[GGA-PBEsol] Co2YGe2 [I4/mmm, tetragonal]: calculated band gap = 0.0 eV
[LDA] Al2NP [Cm, monoclinic], -2% uniaxial strain along [100] (remark: doubtful: the gap is so narrow that the bands may be crossed or inverted): calculated band gap = 0.1 eV
[GGA-PBEsol] TiW4Ta2 [R-3m, rhombohedral]: density of states within about 0.2 eV of the Fermi level = 0.965 states/eV per atom, shear modulus (Hill average) = 83.74 GPa, Young's modulus (Hill average) = 226.3 GPa, elastic constant C11 = 364.6 GPa, elastic constant C12 = 197.5 GPa, elastic constant C13 = 194.3 GPa
[PET-OMAD-S (machine-learned potential)] CaMgSn [P63mc]: elastic constant C44 = 33.31 GPa, Poisson's ratio (Hill average) = 0.196, longitudinal speed of sound in a polycrystal = 4.477 km/s, transverse speed of sound in a polycrystal = 2.752 km/s, elastic Debye temperature = 305.4 K
[r²SCAN] Mg2Cd2HgTe5 [R3m]: hole mass (harmonic mean over directions) = 0.233 m_e
[MACE-MPA-0 (machine-learned potential)] BiZnAgO4 [I-4, tetragonal] (remark: doubtful: it relaxed to a cell whose proportions differ from the given one's by over 8%): bulk modulus = 39 GPa
[optPBE-vdW] InCdTi10 [C2/m, monoclinic], -1% uniaxial strain along [100]: volume = 18 Å³/atom
[r²SCAN] SrPdAg [P-6m2]: resistivity times mean free path, ρλ (in the basal plane) = 14.02 10⁻¹⁶ Ω m², resistivity times mean free path, ρλ (along c) = 36.99 10⁻¹⁶ Ω m²
[r2SCAN+D3(BJ)] ordered Hf0.2Zr0.8S0.6Se1.4 [P3m1, trigonal]: formation energy = -1.7 eV/atom
[HSE] RhIrBaB2 [I-4m2, tetragonal]: lowest optical phonon at the zone centre (negative if imaginary) = 75.38 cm⁻¹
[GGA-PBEsol] LaPO3 [R3m, rhombohedral]: static dielectric constant = 12
[GGA-PBEsol] Cd2HgSTe2 [P3m1]: bulk modulus = 46 GPa